Calculated properties

Calculations on monoclinic K2Pu2HfSe6 (C2/m) with r2SCAN+rVV10 yield an energy of formation of -1.74 eV per atom. With r2SCAN meta-GGA, we obtain for tetragonal Sc3MnPt4 (P4/mmm) an energy of formation of -1.15 eV per atom. With r2SCAN meta-GGA, we obtain for Pd3Pt2Au (P4/mmm) an energy of formation of -0.04 eV per atom. With r2SCAN meta-GGA, we obtain for monoclinic La2CoSi2 (C2/m) an energy of formation of -0.63 eV per atom. With r2SCAN meta-GGA, we obtain for rhombohedral Sc4CoIr2Zn (R-3m) an energy of formation of -0.77 eV per atom. Calculations on Sc3CoRu2Sn3 (P-62m) with r2SCAN meta-GGA yield an energy of formation of -0.53 eV per atom. With r2SCAN+rVV10, we obtain for orthorhombic Cs3Sn2Br3Cl4 (Immm) an energy of formation of -1.65 eV per atom. Calculations on monoclinic La6GeTe5 (C2/m) with r2SCAN+rVV10 yield an energy of formation of -1.76 eV per atom. Calculations on CsCuThSe3 (Cmcm) with r2SCAN+rVV10 yield an energy of formation of -1.56 eV per atom. With r2SCAN+U+rVV10, we obtain for monoclinic Cs6ZnFeO5 (Cm) an energy of formation of -1.46 eV per atom. With r2SCAN+rVV10, we obtain for CsRb2O (C2/c) an energy of formation of -0.82 eV per atom. With r2SCAN+rVV10, we obtain for monoclinic Rb3CePu2S6 (C2/m) an energy of formation of -2.01 eV per atom. Calculations on monoclinic K2Ag4S3 (C2/m) with r2SCAN meta-GGA yield an energy of formation of -0.61 eV per atom. With r2SCAN meta-GGA, we obtain for hexagonal Mg3Zn4 (P6_3/m) an energy of formation of -0.04 eV per atom. Calculations on orthorhombic Ti2VIr3 (Pmmm) with r2SCAN meta-GGA yield an energy of formation of -0.79 eV per atom. With r2SCAN+rVV10, we obtain for triclinic C3H6N8Na2O4 (P-1) an energy of formation of -0.54 eV per atom.